First-principles data

We ran r²SCAN on InCu₄Zr [No. 216] and found that its E_form is -0.2 eV per atom.
When Tl3CrS4 [I-43m] is calculated with r²SCAN+rVV10, the E_form is -0.5 eV per atom.
We ran r²SCAN+U on MnMgSr₂O₅ [No. 38] and found that its E_form is -2.7 eV per atom.
When SnMgCs₂ [No. 63] (ISPIN = 1) is calculated with r²SCAN, the E_form is -0.3 eV per atom.
In the lab, BaC2 (I4/mmm) shows a formation enthalpy of -18 kcal/mol (298 K). When CaC2-type BaC₂ is calculated with r²SCAN, the E_form is -0.1 eV per atom.
When AgF5 [P21/c] is calculated with GGA-PBE, the E_form is -0.6 eV per atom.
We ran r²SCAN on CsK2AuO2 [Pnnm] and found that its E_form is -1.2 eV per atom.
We ran r²SCAN+U on MnFe₂O₆H₃ [No. 31] and found that its E_form is -1.5 eV per atom.
We ran r²SCAN on Gd4GeO4 [I4/m] and found that its E_form is -3.0 eV per atom.
When Sr2AlNbN4 [P4mm] is calculated with r²SCAN, the E_form is -1.2 eV per atom.
When AlNpUB₆ [No. 55] is calculated with r²SCAN, the E_form is -0.5 eV per atom.
When Pd₂AgRbO₄ [No. 139] is calculated with r²SCAN, the E_form is -0.6 eV per atom.
We ran r²SCAN+rVV10 on Zn₄SeS₃ [No. 215] and found that its E_form is -0.9 eV per atom.
We ran r²SCAN on RhHfGe [No. 62] and found that its E_form is -0.9 eV per atom.
We ran rev-vdW-DF2 on GeBrCl [No. 99] and found that its E_form is -0.7 eV per atom.
When GdCsS₂ [No. 166] is calculated with GGA-PBE, the E_form is -1.9 eV per atom.